Simulation summary

When GaBN2 (space group P-4m2) is calculated with PET-OMAD-S (machine-learned potential), the highest zone-centre vibration of the computed cell is 923.9 cm⁻¹.